DFT results

Crystal & Case & Functional & Remark & Result \\
\hline
the reaction BOH* → OH* + B* on Mo(321) & - & optB88-vdW//rev-vdW-DF2 & not checked against measurements & ΔrE for separately adsorbed species -0.33 eV \\
β-Si3N4(0001) surface terminated with 6.0 Si-H and 6.0 NH groups per nm² & reaction N-H* + SiMe3(NMe2) → N-SiMe3* + HNMe2 (SiMe3(NMe2) = (dimethylamino)trimethylsilane), supercell area of 1.50 nm² & ωB97M-V//r2SCAN+rVV10 with a CCSD(T) cluster correction & not checked against measurements & reaction energy with the products still adsorbed, referenced to the separated reactants -0.20 eV; ΔE, separated reactants → separated products 0.15 eV; energy cost of desorbing the volatile by-product 0.36 eV \\
Ni(C2H5)Cl* + H* → NiCl* + C2H6* step on the (111) surface of Ni & - & optB88-vdW//rev-vdW-DF2 & this method puts whole depositions too far uphill & ΔrE for separately adsorbed species 0.15 eV \\
the reaction Mo(HCl)NCl2* → MoNCl2* + HCl* on Mo/N-terminated β-Mo2N(001) & - & optB88-vdW//rev-vdW-DF2 & this method puts whole depositions too far uphill; a bond is so stretched that an adsorbate may be little more than its pieces & ΔrE for separately adsorbed species -0.02 eV \\
elementary step Ru(cyclo[CCHCHCHCHCH])* → Ru* + cyclo[CCHCHCHCHCH]* over RuAl(100) with Al termination & - & RPBE//rev-vdW-DF2 & this method puts whole depositions too far uphill & ΔrE for separately adsorbed species 0.30 eV \\
reaction Ti(N(CH3)2)CpN* + H* → TiCpN* + HN(CH3)2* on N/Ti-terminated TiN(100) & - & rev-vdW-DF2 & this method puts whole depositions too far uphill & ΔrE for separately adsorbed species 0.73 eV \\
the reaction CHCHCHCHCHCHCHCH* + O* → CHCHCHCHCHCHCCH* + OH* on Cu(111) & - & r2SCAN+rVV10//rev-vdW-DF2 & not checked against measurements & ΔrE for separately adsorbed species -0.02 eV \\
clean W(110) surface & reaction CHO2* → H* + CO2 at a full inhibitor layer of HCOOH (bound by HCOOH → CHO2* + ½ H2; 7.4 per nm²), supercell area of 1.48 nm² & r2SCAN+rVV10 & this method missed its lab check on layers' densities and losses & E_rxn, adsorbed final state 0.35 eV; reaction energy with products at infinite separation 1.93 eV; energy cost of desorbing the volatile by-product 1.59 eV \\
the reaction Al(CH2CHCH2)(CH3)* → Al(CH3)* + CH2CHCH2* on Al/Co-terminated CoAl(110) & - & RPBE//rev-vdW-DF2 & this method puts whole depositions too far uphill & ΔrE for separately adsorbed species -0.30 eV \\
cyclo[CCHCHCHCH]* + O* → cyclo[CCCHCHCH]* + OH* on Ru(10-11) & - & r2SCAN+rVV10//rev-vdW-DF2 & not checked against measurements & ΔrE for separately adsorbed species 0.46 eV \\
the reaction Ni(tmeda)Cl* → Ni(tmeda)* + Cl* on Si-terminated NiSi2(111) & tmeda: tetramethylethylenediamine & rev-vdW-DF2 & this method puts whole depositions too far uphill & ΔrE for separately adsorbed species -0.47 eV \\
SiBrCH3* → CH3* + SiBr* on Si-terminated tetragonal WSi2(112) & - & RPBE//rev-vdW-DF2 & not checked against measurements & ΔrE for separately adsorbed species -0.27 eV \\
reaction Rh(Cp)* + O* → Rh* + cyclo[CH(O)CHCHCHCH]* on Rh(111) & - & optB88-vdW//rev-vdW-DF2 & this method puts whole depositions too far uphill & ΔrE for separately adsorbed species 1.11 eV \\
OH-terminated amorphous Al2O3 (7.2 OH nm⁻²) & reaction W(CO)6 → W(CO)5* + CO at a full inhibitor layer of aniline (bound by aniline + OH* → C6H6N* + H2O; 4.5 per nm²), less one molecule per cell,, supercell area of 1.11 nm² & HSE06-D3(BJ)//r2SCAN+rVV10 & not checked against measurements; one patch of a glass that a learned potential made; the slab has a lower form & reaction energy with the products still adsorbed, referenced to the separated reactants 2.14 eV; ΔE, separated reactants → separated products 2.25 eV \\
Si(100)-(2×1):H with one H per dimer atom & reaction PCl3 → PCl2* + Cl*, supercell area of 1.18 nm² & HSE06-D3(BJ)//r2SCAN+rVV10 & not checked against measurements & reaction energy from the separated reactants to the adsorbed products, with the surface annealed -1.15 eV \\
reaction ScCp2* + AlH(CH3)2Cl* → Sc(CH3)Cp2* + AlH(CH3)Cl* on Al/Sc-terminated Al3Sc(111) & - & optB88-vdW//rev-vdW-DF2 & this method puts whole depositions too far uphill & ΔrE for separately adsorbed species 0.28 eV \\
amorphous Si40O40N18C10H14 cell representing SiOCN with 11 at.% H & reaction Si-N + HF → Si-F + H-N of one molecule with one Si-N bond, search over bonds of this kind, lowest result & rev-vdW-DF2 on r2SCAN+rVV10 geometries & the same calculation in r2SCAN+rVV10 missed its lab check on reaction energies; the glass is a bond-switching model & ΔE_rxn (vs. free molecule + empty glass, negative = favourable) -1.43 eV \\
CH3CH(CH3)NC(CH3)NC(CH)CH3* fragmentation step giving CH3CH(CH3)NCCH3* + CH3C(CH)N* on a NiAl(110) slab with an Al/Ni mixed termination & - & RPBE//rev-vdW-DF2 & not checked against measurements & ΔrE for separately adsorbed species 0.16 eV \\
F loss from SiFN(CH3)2* to give SiN(CH3)2* and F* on Si-terminated C49-TiSi2(021) (a axis shortest, b axis longest) & - & RPBE//rev-vdW-DF2 & not checked against measurements & ΔrE for separately adsorbed species -0.21 eV \\
H-transfer step from adsorbed CHNH2 to the Ir(111) surface, CHNH2* → CHNH* + H* & - & optB88-vdW//rev-vdW-DF2 & not checked against measurements & ΔrE for separately adsorbed species 0.06 eV \\
OH-terminated amorphous SiO2 (4.1 OH nm⁻²) & reaction O-H* + Mo(PhEt)2 → O-Mo(PhEt)(PhEt·H)* (Mo(PhEt)2 = bis(ethylbenzene)molybdenum) at a full inhibitor layer of butylphosphonic acid (bound by BuPO3H2 + OH* → PC4H10O3* + H2O; 3.4 per nm²), less one molecule per cell,, supercell area of 1.45 nm² & rev-vdW-DF2//r2SCAN+rVV10 & not checked against measurements; a spectator ligand has slipped on or left its metal; one patch of a glass that a learned potential made; the slab has a lower form & reaction energy with the products still adsorbed, referenced to the separated reactants 0.38 eV \\
reaction Ta(N(CH3)2)2N* → Ta(N(CH3)2)2* + N* on N-terminated ε-TaN(10-11) & - & RPBE//rev-vdW-DF2 & this method puts whole depositions too far uphill & ΔrE for separately adsorbed species 1.18 eV \\
SiHN(C(CH3)(NCH3))(CH3)* → Me-amd* + SiH* on Si-terminated RhSi(011) (MnP-type, b < a < c) & Me-amd: N,N'-dimethylacetamidinate & r2SCAN+rVV10//rev-vdW-DF2 & not checked against measurements & ΔrE for separately adsorbed species 0.42 eV \\
the reaction Hf(NH)I2* → HfI2* + NH* on Hf/N-terminated HfN(100) & - & optB88-vdW//rev-vdW-DF2 & this method puts whole depositions too far uphill; the program warned about an electronic state & ΔrE for separately adsorbed species 1.53 eV \\